{"compound": "Y2InSi2", "space_group": "#55", "method": "DFT (r2SCAN)", "CIELAB lightness": 78, "CIE 1976 a* coordinate": 0.00, "yellowness (b*)": 2, "CIELAB chroma": 3}